Calculated properties

Calculations on Mg2Cd2TeS3 in Pm with HSE06 (remark: doubtful: it includes the strain energy of another functional's geometry) yield an energy relative to the composition-weighted average of MgCdTe2 and MgCdS2 in their Pm forms of -8.695 meV per atom.
With HSE06, we obtain for Cd2Mg2STe3 in Pm, No. 6 (remark: doubtful: it includes the strain energy of another functional's geometry) an energy relative to the composition-weighted average of MgCdTe2 and MgCdS2 in their Pm forms of 0.672 meV per atom.
Calculations on CdMgSTe in Pm, No. 6 with HSE06 (remark: doubtful: it includes the strain energy of another functional's geometry) yield an energy relative to the composition-weighted average of MgCdTe2 and MgCdS2 in their Pm forms of 20.80 meV per atom.